| Crystal | Space group | Case | Method | Remark | Ionization energy [eV] | observed |
|---|---|---|---|---|---|---|
| PdP2S6 | C2, #5 | two-dimensional crystal, 1L | rVV10 | - | 6.30 | - |
| Hf4SnSe9Te | Cm | sheet, 2 layers | r2SCAN+D3(BJ) | - | 5.59 | - |
| ZrSnS4 | C2/c | sheet, 1 layer | r2SCAN+D3(BJ) | - | 7.05 | - |
| TaKO3(10-11) surface | R-3, #148 | 13.6 Å thick layer | r2SCAN+SOC | - | 6.21 | - |
| AgCl(11-20) surface | R3m, #160 | 6.3 Å thick layer | r2SCAN | - | 6.78 | AgCl (Fm-3m): ionisation energy 6 eV (photoemission threshold) |
| AgBS2 | - | (100) slab, slab thickness of about 13 Å, indexed in the ordered cell, S atoms nearest the surface replaced with O | HISS | - | 6.70 | - |
| ScBr3 | - | selenium dopant on a bromine site (Se_Br) in a sheet, 4.17% Se doping | r2SCAN+D3(BJ)-ATM | - | 7.15 | - |
| CsBeF3 | P212121 | (100) surface, 7.2 Å film | sX-LDA | - | 9.32 | - |
| GeO | - | two-dimensional crystal | HSE06 | - | 6.26 | - |
| InScO3 | P63/mmc | (11-20) surface, 3.4 Å film | PBEsol | - | 5.93 | - |
| Bi2Sr3(11-20) surface | P-3m1, #164 | 5.6 Å thick layer | r2SCAN+SOC | - | 3.14 | - |
| ordered Ga0.6Al0.4As0.4Sb0.6(100) surface | I-4m2, #119 | 6.3 Å thick layer | r2SCAN | doubtful: the cells may differ in a second way, such as a distortion that only some of them made, so their differences needn't come from the stated change | 4.93 | - |
| Tl2Se5 | - | (010) slab, approximately 12 Å thick | SOGGA | - | 4.58 | - |
| VMgO3(010) surface | Cmcm, #63 | 15.2 Å thick layer | PBEsol | - | 4.45 | - |
| ordered GaSe0.5S0.5 | R3m, #160 | two-dimensional crystal, 2-layer | PBE0@PBE | doubtful | 6.25 | - |
| GeSiC(110) surface | I41md, #109 | 7.1 Å thick layer | r2SCAN+SOC | - | 5.33 | - |
| Ge(101) surface | P42/mnm, #136 | H-terminated 9.7 Å slab | r2SCAN | - | 5.19 | - |
| Tl2PtCl6 | Fm-3m | (111) surface, 22.4 Å film | TM | - | 6.80 | - |
| AuRbSeS2(001) surface | C2/c, #15 | 13.7 Å thick layer | r2SCAN+D4 | - | 5.05 | - |
| AlGaBAs3(100) surface | Imm2, #44 | 7.5 Å thick layer | HSE06 | - | 5.11 | - |
| ordered Ga0.25Al0.75As0.75Sb0.25(11-20) surface | P3m1, #156 | 4.1 Å thick layer | r2SCAN | - | 5.76 | - |
| CaBa2F6(010) surface | Immm, #71 | 5.9 Å thick layer | r2SCAN+SOC | - | 8.24 | - |
| VAgCs2S4(010) surface | Fddd, #70 | 7.0 Å thick layer | LDA | - | 4.40 | - |
| GeO2 | - | (001) slab, approximately 10 Å thick | PBEsol | - | 8.34 | - |
| PtRb2H6(110) surface | Fm-3m, #225 | 8.9 Å thick layer | TPSS | - | 5.67 | - |
| ordered In0.6Ga0.4P0.2Sb0.8(100) surface | Imm2, #44 | 8.8 Å thick layer | r2SCAN | - | 4.74 | - |
| ordered Sc0.5In0.5N(010) surface | Pmc21, #26 | 12.2 Å thick layer | r2SCAN | - | 5.32 | - |
| HNiOCl | P63mc | (11-20) surface, 8.3 Å film | HSE06 | - | 7.78 | - |
| ordered Sn0.4Ge0.6Se0.8Te0.2(010) surface | Cm, #8 | 8.2 Å thick layer | PBEsol | - | 4.71 | - |
| trirutile WNbLiO6(100) surface | - | 7.0 Å thick layer | r2SCAN+rVV10 | - | 8.06 | - |
| frankdicksonite (BaF2) | - | (110) slab, 8.7 Å thick layer | PBEsol+D3 | doubtful: the pseudopotential, basis or grid may have caused an error | 6.13 | - |
| ScSH(11-20) surface | P-6m2, #187 | 8.7 Å thick layer | WC | - | 4.96 | - |